First-principles data

Within PBEsol+DMFT, Mo replacing Mg ($\mathrm{Mo_{Mg}}$) (site 2 of 2) in clinoenstatite-type magnesium metagermanate (doped with 8.33% molybdenum) is found to have a largest lasting moment of a d shell in the paramagnet of 2.828 μB and a largest instantaneous moment of a d shell of 2.962 μB.
Within DFT-LDA, CsKSr$_{2}$STe$_{2}$ (Cm) (remark: doubtful: it includes the strain energy of another functional's geometry) is found to have an energy of mixing from Cs2Sr2STe2 and K2Sr2STe2 in the C2/m structure of 2.141 meV/atom.